First-principles data

| Crystal | Symmetry | Case | Functional | Volume per atom [Å³/atom] |
|---|---|---|---|---|
| Mo4SSe7 | P3m1 | -3.6% biaxial strain in the (0001) plane | MACE-MPA-0+D3(BJ) (machine-learned potential) | 18.9 |
| PdCoSi4 | P4/mmm, No. 123 | biaxial ε∥ = +2.25%, (001) plane | r2SCAN meta-GGA | 14.2 |